Simulation summary

Calculations on TaNb$_4$Se$_4$ (I4/m, No. 87) with DFT-r2SCAN yield a density of states within about 0.4 eV of the Fermi energy of 0.504 states/eV per atom and an energy relative to the composition-weighted average of Nb$_5$Se$_4$ and Ta$_5$Se$_4$ in their I4/m forms of -21.36 meV atom⁻¹.